- Na2CaZrSi2O7F2 [P21/c], sulfur-for-fluorine substitution, lattice site 4e (0.37, 0.13, 0.99), growth environment where the defect forms most readily: r²SCAN with HSE06 band edges (remark: further charges may be stable) formation energy with Fermi level in mid gap 2.11 eV
- SrCaZnP2 [Cmc21], antisite calcium on the zinc sublattice, under the most favorable growth conditions for the defect: r²SCAN with HSE06 band edges formation energy with Fermi level in mid gap 0.88 eV